Calculated properties

aqueous cleavage of the Ge-Ge bond of Ge(OGeH3)3-GeH3 (a cluster model of germanium under its native oxide) by water, model with 3 extra explicit waters, reacting associatively in pure water by PBE0-D3(BJ)/SMD//B3LYP-D4 (remark: this method missed its lab check; the change with temperature is unreliable; ωB97M-V's barriers for Ge and SiGe are far above those from measured etch rates) -> log10 of the pseudo-first-order Eyring rate constant per bond in s⁻¹ at 80 °C in pure water -10.9, log10 of the pseudo-first-order Eyring rate constant per bond in s⁻¹ at 160 °C in pure water -8.2
gaseous V(OH), name: hydroxovanadium by ωB97M-V//ωB97X-D3(BJ) -> V 4s component of the MO emptied upon vertical ionization 71 %, V 3d component of the MO emptied upon vertical ionization 22 %, hole-orbital weight outside the occupied free-atom shells (vertical ionization) 6 %, RMS radius of the orbital vacated by vertical ionization 1.8 angstrom
gaseous AlH(NEt2)⁻, singlet, anion of: (diethylamido)hydridoaluminium by ωB97X-D3(BJ) -> vibrational zero-point energy 3.917 eV
amorphous In-Zn oxide (In:Zn = 1:3), In atom (bonded to 4 O and 1 H; to 5 O without the defect; 1.87 Å from the defect) at an O vacancy holding one H (charge +1; as H on metal; the missing O was bonded to 2 In and 2 Zn; nearest metals Zn at 1.8 Å, In at 2.2 Å, In at 2.4 Å, Zn at 2.6 Å and Zn at 3.0 Å) by HSE06 on r²SCAN geometries (remark: such values missed their lab check, which had only other elements; a learned potential made the glass) -> ¹¹⁵In C_Q 302 MHz
one H2O molecule on free-standing graphene with a divacancy whose 4 rim atoms are replaced by O, at the maximum of the minimum-energy path through the sheet by r²SCAN+rVV10 -> longest O-H bond length in the molecule 0.958 Å, aperture widening (avg. in-plane shift of nearest atoms away from guest) 0.20 angstrom, maximal single-atom displacement in the host sheet 1.02 angstrom, sheet distortion energy ΔE_dist 2.33 eV, net spin moment 0.00 μ_B
polar orthorhombic (Pca21) HfO2 with Dy on 18.8% of the cation sites and compensating vacancies on 4.69% of the O sites, stress-free, one quasi-random Hf26Dy6O61 cell, single domain, axis 1 the long one and 3 along the polarization as counted from fluorite by r²SCAN+rVV10 (remark: not checked against measurements; the polar phase is strongly distorted) -> stress-form piezoelectric constant (e33) -0.31 C m⁻², stress-form piezoelectric constant (e31) 0.36 C m⁻², stress-form piezoelectric constant (e32) -0.17 C m⁻², stress-form piezoelectric constant (e15) 0.27 C m⁻², stress-form piezoelectric constant (e24) 0.62 C m⁻²
ethylcyclopentadienyl adsorbates on cobalt (0001), cell cross-section 0.85 nm^2 by RPBE//rev-vdW-DF2 (remark: not checked against measurements) -> average formation energy per adsorbed species at 1.2 per square nanometre, relative to CH₄ and H₂ in the gas phase 7.90 eV, average formation energy per adsorbed species at 2.4 per square nanometre, relative to CH₄ and H₂ in the gas phase 8.30 eV, average formation energy per adsorbed species at 3.5 per square nanometre, relative to CH₄ and H₂ in the gas phase 8.88 eV, average formation energy per adsorbed species at 4.7 per square nanometre, relative to CH₄ and H₂ in the gas phase 9.32 eV
amorphous Ta₂O₅ with 4.7 OH/nm², reaction O-H* + HfCl4 → O-HfCl3* + HCl at a full inhibitor layer of bis(dimethylamino)dimethylsilane (bound by SiMe2(NMe2)2 + H* → SiC4H12N* + C2H7N; 3.1 per nm²), simulation cell cross-section 1.27 nm² by optB88-vdW//r²SCAN+rVV10 (remark: not checked against measurements; an unconfirmed saddle; one patch of a glass that a learned potential made; the slab has a lower form) -> TS energy relative to separated reactants 0.90 eV, activation energy E_a referenced to the adsorbed state 1.49 eV, ΔE_TS, inhibited minus uninhibited surface, each at its best site 2.24 eV
gas-phase dissociation GeMeF2 → GeF2 + CH3 by ωB97M-V//ωB97X-D3(BJ) (remark: not checked against measurements) -> D_0 0.94 eV
the gas-phase dissociation CH2SiH3 → SiH3 + CH2, parent molecule: silylmethyl radical by ωB97M-V//ωB97X-D3(BJ) (remark: not checked against measurements) -> D_0 4.22 eV
low quartz (silicon(IV) oxide), N_O–B_Si pair, charge 0, spin 1, about C1 symmetry, nucleus: O with 1 B at 1.43 Å and 1 Si at 1.61 Å, 2.34 Å from the atom with the most spin by HSE06 (remark: the ground state is unsure; HSE06, which gave the structure, may spread the hole too far) -> principal component of A(¹⁷O) with the smallest absolute value -5.49 MHz, ¹⁷O HFC principal value A_ii (second largest in magnitude) -6.70 MHz, ¹⁷O HFC principal value A_ii (greatest in magnitude) -32.3 MHz, A_iso^core(¹⁷O) 7.47 MHz
Sn-substituted InGaZnO₄ (R3m, 11.1% of the Zn sublattice, 1.4×10²¹ cm⁻³), gallium and zinc occupying different crystal layers, neutral dopant superlattice, r2SCAN cell parameters of the undoped host, SOC excluded by HSE06 on r²SCAN geometries (remark: not checked against measurements) -> calculated E_C − E_V of the undoped host 2.995 eV
Ca-doped polar orthorhombic HfO₂ (Pca2₁) with Ca on 3.12% of cation sites and charge-compensating vacancies on 1.56% of O sites, stress-free boundary conditions, one quasirandom Hf₃₁CaO₆₃ simulation cell, whole-cell polarization switching that swaps polar and spacer layers by LDA (remark: not checked against measurements) -> energy difference between the reversed and initial states at fixed dopant positions 20.2 meV per formula unit, ferroelectric polarization P_s along c, half of the total reversal 2P_s 52.7 μC/cm²
the reaction cyclo[CH2CH2CH2CH2CH]* → cyclo[CH2CH2CH2CHCH]* + H* on Si-terminated MnP-type RhSi(011) (axes b < a < c) by r²SCAN+rVV10//rev-vdW-DF2 (remark: not checked against measurements) -> ΔE_rxn (species adsorbed separately) 0.54 eV
low-density amorphous structure of InGaZnO₄ at 5.53 grams per cubic centimetre, O atom (bonded to 1 Ga and 2 Zn; 3.13 Å from the defect) at interstitial H (charge -1; as a hydroxyl; nearest metals Zn at 2.5 Å, Zn at 2.5 Å, Zn at 2.7 Å, Zn at 3.2 Å and Zn at 3.6 Å) by HSE06 on r²SCAN geometries (remark: such values missed their lab check; a learned potential made the glass; it may ionize in a larger cell; metals trap two of the electrons, and in HSE06 such forms are almost never as stable as charge +1; includes a lasting rearrangement of the glass) -> ¹⁷O QCC (C_Q) 5.10 MHz
aqueous Si-N bond rupture in the Si(OSiH₃)₃-NHSiH₃ cluster model of Si oxynitride with H₃PO₄ as the etching species, explicit solvation by 3 further H2O, 1 mol dm⁻³ etchant, by an associative mechanism by LC-ωPBE-D3(BJ)/SMD//B3LYP-D4 (remark: this method missed its lab check; the change with temperature is unreliable; ωB97M-V's Si-N barriers are far below those from measured etch rates) -> log10 of the Eyring rate constant per bond (s⁻¹) at 80 °C and 1 M etchant 3.2, log10 of the Eyring rate constant per bond (s⁻¹) at 160 °C and 1 M etchant 2.9
a-WO₃ with 4.1 OH/nm² (W native oxide model), reaction OH* + AcOH → OAc* + H2O (AcOH = acetic acid), simulation cell cross-section 1.46 nm² by HSE06-D3(BJ)//r²SCAN+rVV10 (remark: not checked against measurements; one patch of a glass that a learned potential made) -> ΔE_rxn (separated reactants → separated products) -0.13 eV
an extra Pb atom in hydrogenated amorphous silicon carbonitride (SiCN:H) with 39% H, charge +1, Fermi level at mid-gap, mean over cells' lowest sites by DD-PBE0 on r²SCAN geometries (remark: not checked against measurements; the glass is a bond-switching model; charge or spin leaves the guest in some cells) -> solution energy relative to a free Pb atom -0.42 eV
beta-trisilicon tetranitride, Hᵢ–C_Si pair, overall spin moment 1 μB when the defect charge is -2, 0 μB when it is -3, metastable arrangement when it is -3 by HISS + one-dimensional multiphonon theory with HSE06 coupling (remark: it has rearranged away from the named sites; one charge is never the lowest (negative U); from an extrapolated curve; other routes probably dominate; depends on where the coupling is taken; such values missed their lab check badly, and real capture can be far faster) -> hole trapping cross-section at room temperature, direct multiphonon mechanism, trap charge -3 before capture 5.8e-22 cm²
aqueous cleavage of the Si-N bond of SiH2(NH2)-NHSiH3 (a cluster model of hydrogen-rich nitride or polysilazane) by F⁻, explicit solvation by 3 further H2O, 1 mol dm⁻³ etchant, by an associative mechanism by r²SCAN-D4/SMD//B3LYP-D4 (remark: this method missed its lab check; ωB97M-V's Si-N barriers are far below those from measured etch rates) -> Δ‡G at 25 °C (greatest increase from the reactants or any preceding local minimum) 59.1 kJ mol⁻¹, log10 of the Eyring rate constant per bond (s⁻¹) at 25 °C and 1 M etchant 2.4
ligand-exchange channel of the gas-phase HfCl₄ + SiH₃N(CH₃)₂ reaction leading to Hf(N(CH₃)₂)Cl₃ + SiH₃Cl by CCSD(T)//ωB97X-D3(BJ) (remark: not checked against measurements; its basis overbinds saddles with such heavy atoms, so the barrier is probably too low) -> ΔH‡(298 K) relative to separated reactants on the singlet surface 20.6 kJ mol⁻¹
individual nickel atom adsorbed on Si(111) whose outermost atoms are each terminated by one hydrogen atom by r²SCAN+rVV10 (remark: the adatom is metastable, as it's lower once it enters or rearranges the surface; it lies within the top layers, so is no ordinary adatom) -> adatom–Si bond length (shortest) at the most stable site 2.28 angstrom, height above the topmost atom of the clean surface at the most stable adsorption site -2.14 angstrom, abs(μ_spin) on the adatom (Hirshfeld, lowest site) 0.00 μ_B
gas-phase dissociative ionization e⁻ + dmap → CH2NMe2 + MeCHO⁺ + 2 e⁻, parent molecule: 1-dimethylamino-2-propoxyl radical by r²SCAN-D4//ωB97X-D3(BJ) (remark: not checked against measurements) -> thermochemical threshold at 0 K 10.04 eV
amorphous Al2O3 with 7.2 OH per nm², C atom (bonded to H and 2 C; one of 5 alike) of intact adsorbed benzaldehyde, coverage 0.90 per nm² by PBEsol ΔSCF on r²SCAN+rVV10 geometries (remark: its lab check passed, but had no case like this; one small patch, and a learned potential made the glass; the surface is metastable, as it has a lower form; less sure, as electrons probably drifted into a level that the hole pulls down) -> C 1s BE (vs. E_vac of the adsorbate-free surface, one-point calibration to experiment) 290.64 eV
oxygen vacancy with adjacent nitrogen substitution (2 N for 2 O) close to the interface of amorphous SiO₂ on amorphous InGaZnO₄ (model 2), d_int = 0.4 Å (in a-SiO₂, from interface #1) by HSE06 (remark: one site in one model; this method missed its lab check) -> isotropic N-14 hyperfine coupling constant of the atom with the largest spin density, charge state +1 24.5 MHz
gas-phase reaction Pt(CH2CHCH2)2 → PtH(CH2CHCH2) + CH2CCH2 by r²SCAN+rVV10//PBE0-D3(BJ) (remark: the same calculation in ωB97M-V missed its lab check on main-group barriers; the saddle lies below the separated products; a bond opens before this saddle, over an unknown barrier) -> ΔH‡ at 298 K for one step 128.0 kJ mol⁻¹
first transition state in the aqueous oxidation of the Si-Ge bond of Si(GeH3)3-GeH3 (a cluster model of SiGe) by HO2⁻, 3 further explicit waters, etchant at 1 mol/L, multistep oxidation; at this point: Si-O forms by ωB97M-V/SMD//B3LYP-D4 -> Wiberg bond index of the Si–Ge bond to the leaving group 0.97, central Si atomic charge (IAO) 0.16 e, partial charge on the leaving germanium from intrinsic atomic orbital analysis 0.25 e, Wiberg bond index of the forming Si–O bond 0.16
defect of charge +2 consisting of holes self-trapped as a peroxide in non-crystalline In₂O₃, localized within a few Å of a VBM O site, initial d(O–In) = 2.14, 2.21, 2.31, 2.31 Å by DD-PBE0 (remark: a learned potential made the glass; not checked against measurements, and a related check on crystals missed; a single hole may be bound too weakly; one site in one model) -> effective Hubbard correlation energy U of the defect -0.36 eV
rock salt Al0.83Sc0.17N with In on 4.17% of the cation sites, stress-free, one quasi-random Al38Sc8In2N48 cell by LDA (remark: the same calculation in HSE06 missed its lab check) -> calculated band gap (counting any defect levels) 2.11 eV
the gas-phase addition WO2Cl2 + BH3 → WH(O)(BH2O)Cl2 by transition-state theory with Eckart tunneling on r²SCAN-D4//ωB97X-D3(BJ) (remark: not checked against measurements; in ωB97M-V at 300 °C it's limited by collisions, so only an upper bound; overstated, as the saddle lies below the reactants; may be far slower at low pressure) -> log10(k_∞/cm³ molecule⁻¹ s⁻¹) at 100 °C -9.2, log10(k_∞/cm³ molecule⁻¹ s⁻¹) at 200 °C -9.2, log10(k_∞/cm³ molecule⁻¹ s⁻¹) at 300 °C -9.1, log10(k_∞/cm³ molecule⁻¹ s⁻¹) at 400 °C -9.1
non-polar orthorhombic (Pbcn) Hf0.5Zr0.5O2 with W on 6.25% of the cation sites and compensating vacancies on 3.12% of the cation sites, stress-free, one quasi-random Zr15Hf14W2O64 cell by HSE06 on r²SCAN+rVV10 geometries (remark: not checked against measurements) -> energy relative to the polar orthorhombic Pca2_1 phase 18.8 meV per formula unit
zinc-blende boron monoarsenide, P hopping between interstitial positions, path: the lowest for long-range travel, charge -1 by GGA-PBEsol (remark: not checked against measurements) -> migration energy ΔE_m 1.40 eV, volume of migration, defined as +∂E_m/∂p 0.9 Å³, minimum ∂E_m/∂ε_biax over orientations, (001) plane, tensile strain positive -32 meV/%, strain derivative of the migration barrier for biaxial strain in the (001) plane (tensile positive), maximum over orientations -1 meV/%, lower limit over orientations of the slope of hopping barrier versus tensile strain, uniaxial loading along [110] -128 meV/%, largest (most positive) strain coefficient of the migration energy among orientations, under uniaxial tension along [110] 97 meV/%